Simulation summary

## clean (0001) face of ruthenium versus the (0001) face of β-Si3N4 carrying 6.0 OH and 6.0 NH groups per square nanometer, initial uptake of bis(ethylcyclopentadienyl)ruthenium after the inhibitor bis(dimethylamino)dimethylsilane (100 Pa; a full layer wherever it stays), precursor partial pressure 10 Pa
transition-state theory on rev-vdW-DF2//r²SCAN+rVV10 (no better than guessing on published processes) results
remark: this method missed its lab check on sticking probabilities; first steps on ideal surfaces, not a film's selectivity; the slab has a lower form; this approach missed its lab check on selectivity; uptake on Ru(0001) is rough; uptake on hydroxylated Si3N4 may be too low
log₁₀ of the uptake selectivity ratio, Ru(0001) over hydroxylated Si3N4, at 150 °C: 15.3
log₁₀ of the uptake selectivity ratio, Ru(0001) over hydroxylated Si3N4, at 250 °C: 11.1
log₁₀ of the uptake selectivity ratio, Ru(0001) over hydroxylated Si3N4, at 350 °C: 8.3